Calculated properties

Q: What does r2SCAN give for rhombohedral In$_3$Al$_2$As$_4$Sb (#160)?
A: The mean electron mass is 0.05 electron masses.

Q: What does r²SCAN+D3(BJ) give for trigonal InGa$_7$Se$_5$S$_3$ (#156) (-4.5% biaxial strain in the (0001) plane, other dimensions held) (remark: doubtful)?
A: The mean electron mass is 0.67 electron masses.

Task: estimate the r2SCAN result for monoclinic GaAl$_6$NAs$_6$ (#8) (-2.4% uniaxial strain along [100]).
Answer: mean electron mass 0.19 electron masses

Task: estimate the GFN1-xTB (tight binding) result for rhombohedral B$_5$AlN$_4$As$_2$ (#146).
Answer: mean electron mass 0.64 electron masses

Q: What does optB88-vdW give for H2CdF4 (C2/m) (at 7.5 GPa)?
A: The mean electron mass is 0.48 electron masses.

Q: What does TM give for trigonal NaLiNb$_2$S$_4$ (#164)?
A: The mean electron mass is 0.57 electron masses.

Task: estimate the r2SCAN result for monoclinic CaZnV$_2$O$_7$ (#5).
Answer: mean electron mass 2.22 electron masses

Task: estimate the TASK result for cubic Ba$_6$SnO$_8$ (#225).
Answer: mean electron mass 0.49 electron masses

Task: estimate the HSE06+D3 result for triclinic C$_{11}$H$_{24}$Cl$_6$Ga$_2$Te$_2$ (#2) (at 1 GPa) (remark: doubtful).
Answer: mean electron mass 2.35 electron masses

Task: estimate the PBEsol result for trigonal Ca$_2$TeF$_2$ (#164) (-0.5% biaxial strain in the (11-20) plane).
Answer: mean electron mass 0.54 electron masses

Task: estimate the rev-vdW-DF2 result for orthorhombic MnGeO$_2$ (#36).
Answer: mean electron mass 0.42 electron masses

Task: estimate the PBEsol+U result for trigonal AuScSe$_2$ (#156) (on the lattice of AgScSe2).
Answer: mean electron mass 0.14 electron masses

Task: estimate the HSE12s result for rhombohedral CaTe (#166) (remark: doubtful).
Answer: mean electron mass 0.28 electron masses

Task: estimate the HSE06+D3 result for orthorhombic C$_4$H$_{10}$N$_2$O$_2$ (#62).
Answer: mean electron mass 2.10 electron masses

Task: estimate the PBEsol result for tetragonal Ba$_2$GaAgO$_4$ (#123).
Answer: mean electron mass 0.24 electron masses

Task: estimate the r2SCAN result for monoclinic HfPt$_2$Se$_6$ (#12).
Answer: mean electron mass 0.62 electron masses

Q: What does PBEsol give for monoclinic PbCd$_2$SSe$_2$ (#8) (remark: doubtful)?
A: The mean electron mass is 0.41 electron masses.

Q: What does HSE06 give for MgBeCd2Te4 (P3m1)?
A: The mean electron mass is 0.15 electron masses.

Task: estimate the TASK result for monoclinic Mg$_2$PbSnS$_4$ (#10) (remark: doubtful).
Answer: mean electron mass 0.35 electron masses

Task: estimate the r2SCAN result for monoclinic ordered In$_{0.6}$Ga$_{0.4}$As (#5).
Answer: mean electron mass 0.02 electron masses
As measured, In0.6Ga0.4As (alloy, F-43m) has an electron mass of 0.038 m_e (300 K, n-type, n = 1e18 to 1e19 cm-3, infrared reflectivity).

Q: What does GLLB-SC give for monoclinic As$_2$Se$_3$ (#12) (at 4.5 GPa)?
A: The mean electron mass is 0.21 electron masses.
Experimentally, As2Se3 (phase not stated) at ambient pressure has an electron mass of 0.36 m_e.

Task: estimate the r2SCAN result for monoclinic Cd$_5$HgS$_3$Te$_3$ (#8) (-0.8% biaxial strain in the (001) plane).
Answer: mean electron mass 0.09 electron masses

Q: What does r²SCAN+D4 give for tetragonal LiGaSe$_2$ (#115)?
A: The mean electron mass is 0.19 electron masses.

Task: estimate the HSE06 result for trigonal Ba$_3$SrGe$_2$O$_6$ (#164) (+2% biaxial strain in the (10-10) plane, other dimensions held) (remark: doubtful).
Answer: mean electron mass 0.96 electron masses

Task: estimate the HLE17 result for tetragonal KCuSe (#129).
Answer: mean electron mass 0.25 electron masses

Task: estimate the r2SCAN result for monoclinic CuAg$_2$NbS$_3$Te (#9).
Answer: mean electron mass 1.21 electron masses

Q: What does AK13 give for trigonal ZrMo$_2$O$_8$ (#164) (+2% uniaxial strain along [1-100])?
A: The mean electron mass is 0.97 electron masses.

Task: estimate the LDA result for LaCuOTe (P4/nmm).
Answer: mean electron mass 0.47 electron masses

Q: What does MS-PBEl give for monoclinic C$_7$H$_4$Br$_2$Se (#11)?
A: The mean electron mass is 1.34 electron masses.

Task: estimate the HSE06+D3 result for monoclinic C$_3$Cl$_3$N$_3$ (#15) (at 4 GPa).
Answer: mean electron mass 2.02 electron masses

Task: estimate the HSE06 result for rhombohedral LaAlP$_2$O$_6$ (#166).
Answer: mean electron mass 0.60 electron masses

Task: estimate the rev-vdW-DF2 result for HfRe2S3Se2Te (Cm) (-2.4% biaxial strain in the (001) plane, other dimensions held).
Answer: mean electron mass 1.09 electron masses